First-principles data

According to DFT-PBEsol, S substituting for I (2-fold site) in a sheet of PdTeI2 (12.5% S) has a density of states within about 0.4 eV of the Fermi level of 0.388 states/eV per atom.
According to mBEEF, Re substituting for Si in FeSi2 (P4/mmm) (1 in 16) has a density of states within about 0.4 eV of the Fermi level of 0.354 states/eV per atom.
At the HISS level, a (110) slab of orthorhombic Ag2GeTe3 (Cmc21) (13.2 Å slab) (remark: doubtful: it includes the strain energy of another functional's geometry) shows a surface energy of 0.2 J/m2.
According to HISS, Hf substituting for Y (site 1 of 2) in LaY4In5 (P4/mmm) (1 in 16) has a density of states within about 0.4 eV of the Fermi level of 0.457 states/eV per atom.
According to vdW-DF, monoclinic RbKLiAs (P21/m) (remark: doubtful) has a hole mass (harmonic mean over directions) of 3.951 m_e.
According to vdW-DF, an In-for-Ca substitution (InCa) in tetragonal CaCl2 (1 out of 8) has a substitution energy of 5.2 eV.
At the DFT-PBEsol level, a (110) slab of tetragonal LiAlSe2 (I-42d) (6.2 Å slab) shows a surface energy of 0.5 J/m2.
According to BEEF-vdW, triclinic W4Mo4CoNi (P1) has a net magnetic moment of 0.2 μB/atom.
At the AM05 level, monoclinic Ga5N2Sb3 (Cm) shows a density of states within about 0.4 eV of the Fermi level of 0.147 states/eV per atom.
At the HISS level, triclinic RbSnTe2S (P-1) (remark: doubtful) shows a hole mass (harmonic mean over directions) of 0.469 m_e.
According to DFT-PBEsol, a neutral Sn vacancy in Au5Sn2Sb2 (C2/m) (27-atom cell, from the pure elements) has a formation energy of 1.1 eV.
At the DFT-PBEsol level, orthorhombic BeGeN2 (Pna21) shows a volume of 9 Å³/atom.
According to DFT-r2SCAN, a (101) slab of tetragonal YV2Al4 (I4/mmm) (8.2 Å slab) has a surface energy of 1.9 J/m2.
At the PBEsol+DMFT level, trigonal Fe6SiGe2 (P31m) shows a largest lasting moment of a d shell in the paramagnet of 1.857 μB and a largest instantaneous moment of a d shell of 2.323 μB.
At the MACE-MPA-0 (machine-learned potential) level, a neutral Y-site vacancy (VY) in rhombohedral YB (R-3m) (B-rich environment, 28 atoms per supercell) shows a formation energy of 1.2 eV.
At the DFT-HSE06 level, a (11-20) slab of rhombohedral Pt2PdSi4 (R-3m) (9.6 Å slab) shows a work function of 4.8 eV.
At the DFT-PBEsol level, a (11-20) slab of trigonal Co3PtNi2 (P3m1) (3.8 Å slab) shows a density of states within about 0.2 eV of the Fermi level of 1.400 states/eV per atom, a spin polarisation near the Fermi level of -68.08 % and a largest spin moment on one atom of 2.013 μB.
At the mBEEF level, a neutral As-site vacancy (VAs) (site 3 of 5) in monoclinic In4Ga2PAs5 (Pm) (24 atoms per supercell) (remark: doubtful) shows a net spin moment of the cell of 0.403 μB and a largest spin moment on one atom of 0.054 μB.
According to DFT-r2SCAN, a (110) slab of cubic MgPtCuIn (F-43m) (9.0 Å slab) has a mean distance to the nearest neighbour of 2.672 Å, a distance between the film's outermost nuclei of 7.680 Å and a shortest distance between two atoms of 2.631 Å.
According to DFT-r2SCAN, Al4InP2Sb3 (Imm2) has a mean distance from Al to its 4 nearest neighbours of 2.568 Å.
According to PET-OMat-S (machine-learned potential), tetragonal Mn2FeGeN (I4/mcm) has an elastic constant C44 of 71.00 GPa, a Poisson's ratio (Hill average) of 0.230, a longitudinal speed of sound in a polycrystal of 5.224 km/s, a transverse speed of sound in a polycrystal of 3.095 km/s and an elastic Debye temperature of 461.6 K.
At the DFT-r2SCAN level, a film, in (10-10) orientation, of PrCd2 (around 9 angstroms thick, outermost cadmium swapped out for lithium) shows a net magnetic moment of 1.1 μB/atom.
At the r2SCAN+rVV10 level, neutral Ag on the Cu site (AgCu) (14-fold site) in orthorhombic Ag2Cu3Al8 (Cmmm) (26 atoms per supercell) shows a density of states within about 0.4 eV of the Fermi level of 0.234 states/eV per atom.
At the DD-PBE0 level, a neutral S-site vacancy (VS) (site 2 of 4) in trigonal MgZn5S4Se2 (P3m1) (36 atoms per supercell) shows a calculated widest gap near the Fermi level of 2.744 eV and a calculated gap between filled and empty levels of 2.744 eV.
At the SCAN+rVV10 level, a (10-10) slab of trigonal KCrS2 (P-3m1) (9.3 Å slab) shows a net magnetic moment of 0.8 μB/atom.
At the DFT-r2SCAN level, a Cu-for-Zn substitution (CuZn) in trigonal NaLiZnO2 (P3m1) (1 out of 9) shows a net spin moment of the cell of 1 μB and a largest spin moment on one atom of 0.615 μB.
According to DFT-r2SCAN, rhombohedral SrIr2Zn (R-3m) has a density of states within about 0.4 eV of the Fermi level of 0.655 states/eV per atom.
At the DFT-HSE06 level, the (100) surface of Pt4ZnAl3 (I4/mmm) (10.0 Å film) shows a calculated band gap of 0.0 eV.
At the r2SCAN+rVV10+SOC level, a 2D sheet of orthorhombic MoSeTe (Imm2) (1-layer-thick film) (remark: doubtful: it includes the strain energy of another functional's geometry) shows a formation energy of -0.4 eV/atom.
According to r2SCAN+SOC, monoclinic YAg7Al5 (C2) has a density of states within about 0.4 eV of the Fermi level of 0.277 states/eV per atom.
At the DFT-r2SCAN level, rhombohedral CsBiSTe (R3m) (remark: doubtful) shows a hole mass (harmonic mean over directions) of 0.703 m_e.
At the PBEsol+SOC level, hexagonal Ta2CN (P-6m2) shows a density of states within about 0.4 eV of the Fermi level of 0.495 states/eV per atom.